{"formula": "Co(NO3)(H2O)5⁺ (aq)", "case": "octahedral, quartet, ligand bound by 1 O; ligand, in any protonation state: nitrate", "xc": "B3LYP-D4/C-PCM with no outer waters", "bond length between Co and the ligand O atom [Å]": 2.130, "shortest Co–Ow bond distance [Å]": 2.112, "max. cobalt–water bond length r(Co–Ow) [Å]": 2.123}